DFT results

crystal & space group & system & method & remark & result \\
\hline
α-cristobalite SiO$_{2}$ (101) with silanol number α$_{OH}$ = 4.9 nm⁻² (single silanols) & - & surface O atom (bonded to H and Si, and to Ga of the adsorbate; donating an H bond to O; 0.1 Å below the adsorbate-free surface's top heavy atom) beside the adsorbed product of the step O-GaCl2* + Sb(SiMe3)3 → O-GaCl(Sb(SiMe3)2)* + SiMe3Cl (earlier: GaCl3 monomer binds at O-H and loses Cl as HCl), coverage 0.61 per nm² & r²SCAN ΔSCF on r²SCAN+rVV10 geometries & its lab check passed, but had no case like this; the product may have lower forms & initial-state part of the O 1s shift (relative to the substrate's own line) 1.40 eV \\
wurtzite gallium nitride & - & nearest-neighbor F$_\text{i}$–Fe$_\text{Ga}$ pair, net spin 4 μB at charge 0 and 5 μB at charge -1 & r2SCAN & the same atoms are lower as another defect; such energies were too low in their lab check & vertical emission energy if radiative (electron capture at charge 0) 0.74 eV; vertical photoionization energy (electron release from charge -1) 1.95 eV; vertical emission energy if radiative (hole capture at charge -1) 0.41 eV; vertical photoionization energy (hole release from charge 0) 1.62 eV \\
amorphous Ga-Zn oxide (Ga:Zn = 2:1) & - & Zn atom (with a share of the trapped electrons; neighbours O at 1.98, 2.04 and 2.09 Å; nearest metal Ga at 2.35 Å; 1.25 Å from the defect) at an O vacancy with one H 4.1 Å away (charge -1; as H on metal; the missing O was bonded to 2 Ga and 1 Zn; the metals nearest to the vacant site are Zn at 1.3 Å, Ga at 1.4 Å, Ga at 2.5 Å, Ga at 3.3 Å and Ga at 3.7 Å) & r2SCAN & such values missed their lab check; a learned potential made the glass; metals trap two of the electrons; includes a lasting rearrangement of the glass & quadrupole coupling C_Q of ⁶⁷Zn -25.8 MHz; field-gradient asymmetry η 0.35 \\
4H-silicon carbide & #186 & pair made of vanadium on the silicon site and scandium on the silicon site, 4H polytype, charge +1, spin 1/2, on the quasi-cubic site of Si and the quasi-cubic site of Si, about C1 symmetry & HSE06 & - & net spin on all the C atoms 0.87 electrons; net spin on all the Sc atoms 0.10 electrons; net spin on all the Si atoms 0.03 electrons; net spin on all the V atoms -0.01 electrons \\
zinc-blende GeSi & - & Ru$_\text{Si}$, ordered model, neutral & PBEsol (partly with r²SCAN force constants) + T-matrix & not checked against measurements; from a small supercell, whose images affect the defect strongly; the real, disordered material conducts heat much less well & lowest resonant phonon-scattering frequency (sharp or broad, from the scattering phase shifts) 2.0 THz \\
CH$_{2}$NH(ads) → CHNH(ads) + H(ads) on Al-terminated D023-ZrAl$_{3}$(110) & - & - & rev-vdW-DF2 & not checked against measurements & reaction energy (each species adsorbed separately) 0.04 eV \\
model of the nitrided Si(110)–SiO$_{2}$ interface & - & Si atom (bonded to 1 O at 1.64 Å and 3 Si at 2.35 to 2.38 Å; bonded to the added O; 1.1 Å into the Si from the interface) at an N dangling bond (backed by two Si) with O in place of the N (charge 0; 0.1 Å into the amorphous SiO2 from the interface) in a stack & HSE06 ΔSCF & atoms' shifts narrowly missed their lab check; one small model of the interface; the frozen core made Si's shifts 12% too large in test molecules & core-level Si 2p binding-energy shift (relative to the mean line inside the Si without the defect) 0.75 eV \\
a single Ag adatom on Ag(110) & - & - & transition-state theory on RPBE with r²SCAN+rVV10's prefactor & the same calculation in r2SCAN+rVV10 missed its lab check on barriers & rate per path of hopping in the easiest direction (25 °C) 1.8e+08 s⁻¹; rate per path of hopping in the easiest direction (100 °C) 1.1e+09 s⁻¹; rate per path of hopping in the easiest direction (250 °C) 9e+09 s⁻¹; rate per path of hopping in the easiest direction (400 °C) 2.9e+10 s⁻¹ \\